Computed values

additional Br atom in a-Ti35Si22N43, strongest binding site per cell, averaged across cells | r²SCAN (remark: a most stable site has a host atom moved to another place, and a lower one may have been missed; a learned potential made the glass) | nearest-neighbour distance of Br: 2.57 Å | nearest-neighbour count of Br: 4.7